Calculated properties

Calculations on a neutral Cs vacancy (site 2 of 2) in Cs3Li2Br5 [Imm2] (30-atom cell, from the pure elements) with MACE-MPA-0 (machine-learned potential) yield a formation energy E$_f$ of 3.12 eV.
Calculations on a neutral vacant Pt site (VPt) (site 3 of 4) in Mg$_2$RuPt$_9$ [P4/mmm, tetragonal] (supercell of 24 atoms) with OFR2 yield a D(E) averaged from about 0.4 eV below to about 0.4 eV above E$_F$ of 0.965 states/eV per atom.
With optPBE-vdW, we obtain for BaMn2C2 [I4/mmm] a D(E) averaged from about 0.2 eV below to about 0.2 eV above E$_F$ of 0.680 states/eV per atom, a spin polarization near the Fermi level of -15.85 % and a largest atomic spin magnetic moment of 0.975 μB.
Calculations on HgP$_2$(100) [Pna2$_1$, orthorhombic] (14.7 Å thin film) with HISS yield a valence band maximum below the vacuum level of 5.34 eV.
Calculations on V$_3$Cr$_2$Ru(101) [P4/mmm, tetragonal] (5.5 Å thin film) with r2SCAN yield a D(E) averaged from about 0.2 eV below to about 0.2 eV above E$_F$ of 0.929 states/eV per atom.
Calculations on a C-on-N substitution (CN) (4-fold site) in NaN$_3$ [R$\bar{3}$m, rhombohedral] (on 1 of 39 sublattice sites) with r2SCAN+D3(BJ)-ATM yield a ΔE$_{sub}$ of 2.88 eV.
Calculations on a neutral Li-on-Mn antisite (LiMn) in Li$_2$ScMnS$_4$ [P2/m, monoclinic] (pure-element reservoirs, 32-atom supercell) with HSE06 (remark: doubtful: it includes the strain energy of another functional's geometry) yield a formation energy E$_f$ of 0.56 eV.
Calculations on a neutral In-on-Ti antisite (InTi) (6-fold site) in Ti$_3$InN$_2$ [P6$_3$/mmc, hexagonal] (pure-element reservoirs, 48-atom supercell) with r2SCAN yield a formation energy E$_f$ of 6.61 eV.